| Compound | Symmetry | Case | Method | Result | experiment |
|---|---|---|---|---|---|
| Ca₃InO | Pm-3m, #221 | - | r2SCAN | lattice constant a 4.859 Å; density 3.635 g/cm³; mean distance to the nearest neighbour 2.631 Å; mean distance from In to its 12 nearest neighbours 3.436 Å | - |
| SrAl₂Po₄ | I422, #97 | - | r2SCAN | lattice constant a 8.611 Å; lattice constant c 6.903 Å; density 6.342 g/cm³; mean distance to the nearest neighbour 2.865 Å; mean distance from Al to its 4 nearest neighbours 2.740 Å | - |
| CdHgSTe | R3m, #160 | -3.6% (10-10) biaxial strain | r2SCAN | lattice constant a 4.507 Å; lattice constant c 41.62 Å; density 6.703 g/cm³; mean distance to the nearest neighbour 2.613 Å; shortest distance from Hg to its first shell of neighbours 2.605 Å; longest distance from Hg to its first shell of neighbours 2.815 Å | - |
| tetragonal Fe₂B | I4/mcm, #140 | at 8 gigapascals | r2SCAN | lattice constant a 5.038 Å; lattice constant c 4.190 Å; density 7.651 g/cm³; mean distance to the nearest neighbour 2.131 Å; shortest distance from Fe to its first shell of neighbours 2.149 Å; longest distance from Fe to its first shell of neighbours 2.687 Å | Fe2B (CuAl2 type, I4/mcm) at ambient pressure: a = 5.11, c = 4.249 Å; Fe2B (I4/mcm) at ambient pressure: density 7.336 g/cm³ (X-ray) |
| Ca2HfZrSb4 | P2/m | - | r2SCAN | lattice constant a 7.316 Å; lattice constant b 4.216 Å; lattice constant c 7.692 Å; density 6.174 g/cm³; mean distance to the nearest neighbour 2.990 Å; β of the conventional cell 108.4 ° | - |
| KNa₃Se₂ | P-4m2, #115 | - | r2SCAN | lattice constant a 4.972 Å; lattice constant c 7.041 Å; density 2.538 g/cm³; mean distance to the nearest neighbour 3.021 Å | - |
| AgZnAlSe₃ | P1, #1 | - | r2SCAN | lattice constant a 3.995 Å; lattice constant b 5.918 Å; lattice constant c 7.066 Å; density 5.036 g/cm³; mean distance to the nearest neighbour 2.431 Å; mean distance from Al to its 4 nearest neighbours 2.412 Å | - |
| AgBS₂ | C2/c, #15 | -1% (001) biaxial strain | HSE06+D3 | lattice constant a 7.435 Å; lattice constant b 9.022 Å; lattice constant c 5.188 Å; density 3.893 g/cm³; mean distance to the nearest neighbour 2.034 Å; shortest distance from Ag to its first shell of neighbours 2.409 Å | - |
| TaVMoRu | F-43m, #216 | - | r2SCAN | lattice constant a 6.214 Å; density 11.88 g/cm³; mean distance to the nearest neighbour 2.691 Å | - |
| Pb5S4Te | R-3m | +2% biaxial strain in the (11-20) plane | HSE06 | lattice constant a 4.344 Å; lattice constant c 53.67 Å; density 7.467 g/cm³; mean distance to the nearest neighbour 3.017 Å; shortest distance from Te to its first shell of neighbours 3.230 Å; longest distance from Te to its first shell of neighbours 3.236 Å | - |
| Pt₃TeS₅ | Cm, #8 | - | r2SCAN+D3(BJ) | lattice constant a 12.15 Å; lattice constant b 3.628 Å; lattice constant c 8.206 Å; density 8.122 g/cm³; mean distance to the nearest neighbour 2.413 Å; β of the conventional cell 99.14 ° | - |
| MgSn₅Te₆ | C2/m, #12 | - | PBEsol | lattice constant a 7.629 Å; lattice constant b 13.23 Å; lattice constant c 7.651 Å; density 6.311 g/cm³; mean distance to the nearest neighbour 3.060 Å; β of the conventional cell 109.5 ° | - |